Simulation summary

Q: What does HSE06-D3(BJ)//r2SCAN+rVV10 give for the reaction O-Hf(OMe)3* + H2O → O-Hf(OH)(OMe)2* + MeOH (co-reactant's ligand exchange; following O-H* + Hf(OMe)4 → O-Hf(OMe)3* + MeOH; the grafted Hf is bonded to two O of the surface) on hydroxylated monoclinic HfO2(-111), with 2.3 terminal OH and 2.3 bridging OH per nm² (1.31 nm² cell) (remark: not checked against measurements)?
A: The adsorption energy before reaction (negative if bound) is -1.24 eV, the reaction energy from separated reactants to separated products is 0.15 eV, the reaction energy to the adsorbed product state, referenced to the separated reactants, before desorption is -0.45 eV and the product desorption energy is 0.60 eV.